DFT results

* ordered Zr0.5Ti2.5Sn in Pmm2: DFT (r2SCAN) avg. distance from Zr to its 12 NNs 3.018 Å
* HfZr3Rh4Cu4Zn4 in I222: DFT (r2SCAN) avg. distance from Zr to its 12 NNs 2.778 Å
* Zr4TiAl3 in Fmmm: DFT (r2SCAN) avg. distance from Zr to its 12 NNs 3.039 Å
* Zr2Ti3Al3 in F222: DFT (r2SCAN) avg. distance from Zr to its 12 NNs 2.949 Å